First-principles data

Compound & Space group & Method & B$_{0}$ [GPa] \\
\hline
Sc3InO6 & R-3 & GGA-PBEsol & 173 \\